{"formula": "DyRuBeB", "sg": "P212121", "xc": "r2SCAN", "shear modulus [GPa]": 94, "Young's modulus [GPa]": 235}
{"formula": "MgZnO2", "sg": "Fd-3m", "xc": "r2SCAN", "shear modulus [GPa]": 92, "Young's modulus [GPa]": 236}